First-principles data

r²SCAN predicts that trigonal Sr₃Ga₃Ge₂TaO₁₄ in P321, #150 (+1% biaxial strain in the (0001) plane) (remark: doubtful) has a hole effective mass mh* harmonically averaged over directions of 3.182 mₑ.
PBEsol+DMFT gives orthorhombic VNi₃Se₄ in Ima2, #46 a largest local d moment surviving at long times in the paramagnet of 0.768 μB, an instantaneous d-shell moment (maximum over sites) of 2.016 μB and an effective mass enhancement of 1.691.
MACE-MPA-0 (machine-learned potential) gives Ca3Au2Hg2Sb4 in P-3m1 a compression modulus of 42 GPa.
r²SCAN gives Hg3Mg5S7Se in P3m1 (+2% biaxial strain in the (0001) plane) a hole effective mass mh* harmonically averaged over directions of 0.422 mₑ, a strain energy Es of 5.661 meV atom⁻¹ and a half-trace of the in-plane stress tensor (compression negative) of 1.871 GPa.